According to r2SCAN, the Y_Si defect in zinc-blende GeSi [F-43m, cubic] has a nearest-neighbour Y–Ge distance, charge state +1 of 2.69 Å, an Y displacement from the ideal lattice site, charge state +1 of 1.06 Å, a nearest-neighbour Y–Ge distance, charge state 0 of 2.70 Å, an Y displacement from the ideal lattice site, charge state 0 of 1.03 Å, a nearest-neighbour Y–Ge distance, charge state -1 of 2.73 Å and an Y displacement from the ideal lattice site, charge state -1 of 1.06 Å.

According to HSE06, Y on Si's site in GeSi3 [P-4m2] (an ordered alloy, on the 2g site with 2 Si + 2 Ge neighbours at a mean 2.38 Å) has a nearest-neighbour Y–Ge distance, charge state +1 of 2.70 Å, an Y displacement from the ideal lattice site, charge state +1 of 0.93 Å, a nearest-neighbour Y–Si distance, charge state -1 of 2.79 Å and an Y displacement from the ideal lattice site, charge state -1 of 0.95 Å.